HSE06 on r²SCAN geometries predicts that an O atom (bonded to 2 In and 2 Zn; 2.67 Å from the defect) at interstitial H (charge -1; as H on metal; nearest metals Zn at 1.6 Å, In at 2.0 Å, Zn at 2.4 Å, Zn at 2.6 Å and Zn at 3.2 Å) in amorphous In-Ga-Zn oxide (In:Ga:Zn = 5:1:6) (remark: such values missed their lab check; a learned potential made the glass; usually not the lowest form at this charge; includes a lasting rearrangement of the glass) has a nuclear quadrupole coupling constant C_Q of ¹⁷O of 1.88 MHz.

LAK on r²SCAN geometries gives an O atom (bonded to 3 Ga; 2.36 Å from the defect) at an O vacancy (charge +2; the missing O was bonded to 1 In and 2 Ga; nearest metals In at 1.9 Å, Ga at 2.0 Å, Ga at 2.6 Å, Ga at 2.7 Å and In at 3.3 Å) in amorphous In-Ga-O with In:Ga = 1:5 (remark: such values missed their lab check; a learned potential made the glass; includes a lasting rearrangement of the glass) a nuclear quadrupole coupling constant C_Q of ¹⁷O of 6.49 MHz.

LAK on r²SCAN geometries predicts that an O atom (bonded to 3 In and 1 Ga at 1.90 to 2.47 Å) in amorphous In-Ga-O with In:Ga = 2:1 (quenched, defect-free, sample ID 4) (remark: such values missed their lab check; a learned potential made the glass) has a nuclear quadrupole coupling constant C_Q of ¹⁷O of 2.44 MHz.

DFT-r2SCAN predicts that an O atom (bonded to 3 Ga; 2.92 Å from the defect) at an O vacancy (charge +2; the missing O was bonded to 1 In and 2 Ga; nearest metals Ga at 2.4 Å, In at 2.5 Å, Ga at 2.5 Å, In at 3.1 Å and Ga at 3.6 Å) in amorphous In-Ga oxide (In:Ga = 1:2) (remark: such values missed their lab check; a learned potential made the glass; includes a lasting rearrangement of the glass) has a nuclear quadrupole coupling constant C_Q of ¹⁷O of 4.41 MHz and an EFG asymmetry parameter η of 0.77.

LAK on r²SCAN geometries gives an O atom (bonded to 2 In and 2 Zn; 2.86 Å from the defect) at an O vacancy holding one H (charge -1; as H on metal; the missing O was bonded to 3 In and 1 Zn; nearest metals In at 2.2 Å, In at 2.2 Å, Zn at 2.3 Å, In at 2.3 Å and In at 3.1 Å) in amorphous In-Zn-O with In:Zn = 1:2 (remark: such values missed their lab check; a learned potential made the glass; it may ionize in a larger cell; metals trap two of the electrons, and in HSE06 such forms are almost never as stable as charge +1) a nuclear quadrupole coupling constant C_Q of ¹⁷O of -2.48 MHz.

DFT-r2SCAN gives an O atom (bonded to 3 In and 1 Ga; 3.22 Å from the defect) at an O vacancy (charge +2; the missing O was bonded to 3 In and 1 Ga; nearest metals In at 2.1 Å, Ga at 2.4 Å, In at 2.5 Å, In at 2.7 Å and Ga at 3.3 Å) in amorphous In-Ga-O with In:Ga = 3:1 (remark: such values missed their lab check; a learned potential made the glass) a nuclear quadrupole coupling constant C_Q of ¹⁷O of -1.46 MHz and an EFG asymmetry parameter η of 0.88.

HSE06 on r²SCAN geometries predicts that an O atom (bonded to 1 In and 2 Ga; 2.77 Å from the defect) at an O vacancy (charge 0; the missing O was bonded to 2 In and 1 Ga; nearest metals In at 1.7 Å, In at 1.9 Å, Ga at 2.6 Å, Ga at 3.1 Å and Ga at 3.4 Å) in a-InGaZnO (In:Ga:Zn = 3:2:1) (remark: such values missed their lab check; a learned potential made the glass) has a nuclear quadrupole coupling constant C_Q of ¹⁷O of 6.14 MHz.

DFT-r2SCAN predicts that an O atom (bonded to 2 Ga and 2 Zn; 3.17 Å from the defect) at an O vacancy holding two H (charge 0; as two H on metals; the missing O was bonded to 2 Ga and 1 Zn; nearest metals Zn at 1.7 Å, Ga at 2.3 Å, Ga at 2.3 Å, Zn at 3.4 Å and Ga at 3.4 Å) in amorphous Ga-Zn-O with Ga:Zn = 1:2 (remark: such values missed their lab check; a learned potential made the glass) has a nuclear quadrupole coupling constant C_Q of ¹⁷O of 1.97 MHz and an EFG asymmetry parameter η of 0.77.